β-Si3N4 (space group P63/m), Ge on Si's site next to O on N's site, charge +1, on the N site with 3 Si at 1.73 Å, atom: O with 2 Si at 1.76 to 1.77 Å and 1 Ge at 1.93 Å, part of the defect by r2SCAN meta-GGA -> net Bader charge on O in the ground state -1.58 e
hydroxylated α-Al2O3(0001), with 15.3 bridging OH per nm², Zn atom (bonded to 2 C, and to O of the surface) of intact adsorbed ZnEt2, coverage 0.73 per nm² by PBEsol ΔSCF on r2SCAN+rVV10 geometries (remark: not checked against measurements) -> core-level Zn 2p3/2 binding-energy shift (relative to Zn bonded to 2 C in gaseous ZnEt2) -2.42 eV